Computed values

LaSbO3 (space group P21/m) by r2SCAN+rVV10 => exfoliation energy (E_exf) 45.3 meV/Å^2, E_exf per atom 104 meV/atom, interlayer binding energy without relaxation of the isolated layer 54.9 meV/Å^2
zirconium oxydifluoride (ZrOF2) (space group Pca21) by r2SCAN+rVV10 => exfoliation energy (E_exf) 16.1 meV/Å^2, E_exf per atom 26 meV/atom, exfoliation energy for a more favorable stacking order 20.1 meV/Å^2, single-layer ionisation potential 8.20 eV
PdNiS4 (space group C2/c) by r2SCAN+rVV10 => exfoliation energy (E_exf) 24.3 meV/Å^2, E_exf per atom 122 meV/atom, single-layer ionisation potential 5.52 eV, electron affinity (EA) of a single layer 5.06 eV
Ba3Ta2O7 (space group Cmmm) by r2SCAN+rVV10 => exfoliation energy (E_exf) 30.5 meV/Å^2, E_exf per atom 41 meV/atom, exfoliation energy for a more favorable stacking order 31.3 meV/Å^2, monolayer density of states at the Fermi level 0.40 per eV per atom, monolayer work function 2.66 eV
AgCuI2Br6 (space group P-1) by r2SCAN+rVV10 => exfoliation energy (E_exf) 20.3 meV/Å^2, E_exf per atom 109 meV/atom, single-layer ionisation potential 6.54 eV
Co2Te3Se (space group C2/m) by r2SCAN+rVV10 => exfoliation energy (E_exf) 34.6 meV/Å^2, E_exf per atom 135 meV/atom, interlayer binding energy without relaxation of the isolated layer 44.5 meV/Å^2, monolayer density of states at the Fermi level 0.47 per eV per atom, monolayer work function 5.14 eV
TaCoTe2 (space group P3m1) by r2SCAN+rVV10 => exfoliation energy (E_exf) 25.5 meV/Å^2, E_exf per atom 87 meV/atom, ΔV_vac across the monolayer 0.59 eV, layer thickness between outermost atomic planes 3.69 Å, lattice strain on going from bulk to free-standing monolayer 0.0 %
CdC12N2H10Br2 (space group P-1) by r2SCAN+rVV10 => exfoliation energy (E_exf) 18.6 meV/Å^2, E_exf per atom 37 meV/atom, single-layer ionisation potential 5.28 eV, electron affinity (EA) of a single layer 3.63 eV
Ta3SCl7 (space group Cm) by r2SCAN+rVV10 => exfoliation energy (E_exf) 16.5 meV/Å^2, E_exf per atom 60 meV/atom, ΔV_vac across the monolayer 0.90 eV, layer thickness between outermost atomic planes 3.35 Å, lattice strain on going from bulk to free-standing monolayer 0.0 %
Mo6AgSe6 (space group C2/m) by r2SCAN+rVV10 => exfoliation energy (E_exf) 22.1 meV/Å^2, E_exf per atom 66 meV/atom, monolayer density of states at the Fermi level 0.35 per eV per atom, monolayer work function 5.54 eV, layer thickness between outermost atomic planes 5.95 Å
nickel(II) selenite (NiSeO3) (space group C2/m) by r2SCAN+U+rVV10 => exfoliation energy (E_exf) 22.4 meV/Å^2, E_exf per atom 51 meV/atom, single-layer ionisation potential 5.82 eV, electron affinity (EA) of a single layer 2.37 eV, layer thickness between outermost atomic planes 3.89 Å
NbFe2Te3 (space group P21/m) by r2SCAN+rVV10 => exfoliation energy (E_exf) 21.4 meV/Å^2, E_exf per atom 72 meV/atom, monolayer density of states at the Fermi level 0.19 per eV per atom, VB–CB overlap (monolayer) 0.61 eV, monolayer work function 4.57 eV
IrPtTe4 (space group P2/m) by r2SCAN+rVV10 => exfoliation energy (E_exf) 43.4 meV/Å^2, E_exf per atom 201 meV/atom, monolayer density of states at the Fermi level 0.59 per eV per atom, monolayer work function 5.11 eV, layer thickness between outermost atomic planes 2.93 Å
Sr2RhIr (space group Cm) by r2SCAN+rVV10 => exfoliation energy (E_exf) 36.4 meV/Å^2, E_exf per atom 146 meV/atom, monolayer density of states at the Fermi level 0.77 per eV per atom, monolayer work function 2.72 eV, monolayer total magnetic moment 1.42 μB per formula unit
Sn2O(C4O4)·H2O (space group C2/m) by r2SCAN+rVV10 => exfoliation energy (E_exf) 21.7 meV/Å^2, E_exf per atom 44 meV/atom, single-layer ionisation potential 5.37 eV, electron affinity (EA) of a single layer 2.43 eV
IrLa2 (space group P-3m1) by r2SCAN+rVV10 => exfoliation energy (E_exf) 48.2 meV/Å^2, E_exf per atom 248 meV/atom, exfoliation energy for a more favorable stacking order 53.2 meV/Å^2, monolayer density of states at the Fermi level 0.77 per eV per atom, monolayer work function 2.75 eV
SnSrOSe (space group Pnma) by r2SCAN+rVV10 => exfoliation energy (E_exf) 22.1 meV/Å^2, E_exf per atom 82 meV/atom, interlayer binding energy without relaxation of the isolated layer 29.1 meV/Å^2
FeMnSe4 (space group P2/m) by r2SCAN+rVV10 => exfoliation energy (E_exf) 22.0 meV/Å^2, E_exf per atom 79 meV/atom, monolayer density of states at the Fermi level 0.09 per eV per atom, VB–CB overlap (monolayer) 0.10 eV
YLaNBr3 (space group C2/m) by r2SCAN+rVV10 => exfoliation energy (E_exf) 13.7 meV/Å^2, E_exf per atom 46 meV/atom, single-layer ionisation potential 6.20 eV, electron affinity (EA) of a single layer 3.88 eV
Sn3InSe6 (space group P21/m) by r2SCAN+rVV10 => exfoliation energy (E_exf) 24.6 meV/Å^2, E_exf per atom 59 meV/atom, monolayer density of states at the Fermi level 0.09 per eV per atom, monolayer work function 4.71 eV, layer thickness between outermost atomic planes 9.54 Å
CdAt (space group P-3m1) by r2SCAN+rVV10 => exfoliation energy (E_exf) 13.2 meV/Å^2, E_exf per atom 55 meV/atom, exfoliation energy for a more favorable stacking order 13.6 meV/Å^2
SnMnSe4 (space group C2/m) by r2SCAN+rVV10 => exfoliation energy (E_exf) 18.5 meV/Å^2, E_exf per atom 74 meV/atom, exfoliation energy for a more favorable stacking order 20.5 meV/Å^2, monolayer density of states at the Fermi level 0.08 per eV per atom, VB–CB overlap (monolayer) 0.09 eV
NiTeSe (space group P3m1) by r2SCAN+rVV10 => exfoliation energy (E_exf) 38.8 meV/Å^2, E_exf per atom 154 meV/atom, monolayer density of states at the Fermi level 0.57 per eV per atom, ΔV_vac across the monolayer 0.87 eV, layer thickness between outermost atomic planes 2.63 Å
Ca3GeI8 (space group R-3m) by r2SCAN+rVV10 => exfoliation energy (E_exf) 10.7 meV/Å^2, E_exf per atom 60 meV/atom, exfoliation energy for a more favorable stacking order 11.0 meV/Å^2
PaCoTe2 (space group R3m) by r2SCAN+rVV10 => exfoliation energy (E_exf) 19.6 meV/Å^2, E_exf per atom 80 meV/atom, exfoliation energy for a more favorable stacking order 20.4 meV/Å^2
MnYB (space group P4/nmm) by r2SCAN+rVV10 => exfoliation energy (E_exf) 122.1 meV/Å^2, E_exf per atom 255 meV/atom, monolayer density of states at the Fermi level 0.65 per eV per atom, monolayer work function 3.55 eV, monolayer total magnetic moment 1.56 μB per formula unit
plutonium(III) iodide (PuI3) (space group Cmcm) by r2SCAN+rVV10 => exfoliation energy (E_exf) 14.9 meV/Å^2, E_exf per atom 79 meV/atom, single-layer ionisation potential 5.84 eV, electron affinity (EA) of a single layer 5.25 eV
GaNiTe (space group R-3m) by r2SCAN+rVV10 => exfoliation energy (E_exf) 32.4 meV/Å^2, E_exf per atom 74 meV/atom, monolayer density of states at the Fermi level 0.37 per eV per atom, monolayer work function 4.71 eV, layer thickness between outermost atomic planes 5.55 Å
As2O3 (space group P21), layer: kind 1 of 2 by r2SCAN+rVV10 => exfoliation energy (E_exf) 17.6 meV/Å^2, E_exf per atom 64 meV/atom, single-layer ionisation potential 6.34 eV, electron affinity (EA) of a single layer 2.16 eV
Ca2Co (space group C2/m) by r2SCAN+rVV10 => exfoliation energy (E_exf) 57.7 meV/Å^2, E_exf per atom 230 meV/atom, monolayer density of states at the Fermi level 0.45 per eV per atom, monolayer work function 2.99 eV, layer thickness between outermost atomic planes 4.78 Å
PdAsTe4 (space group P2/m) by r2SCAN+rVV10 => exfoliation energy (E_exf) 26.1 meV/Å^2, E_exf per atom 115 meV/atom, exfoliation energy for a more favorable stacking order 32.0 meV/Å^2, monolayer density of states at the Fermi level 0.59 per eV per atom, monolayer work function 5.00 eV
FeTa2Se6 (space group C2/m) by r2SCAN+rVV10 => exfoliation energy (E_exf) 21.5 meV/Å^2, E_exf per atom 75 meV/atom, monolayer density of states at the Fermi level 0.18 per eV per atom, VB–CB overlap (monolayer) 0.55 eV, monolayer work function 5.13 eV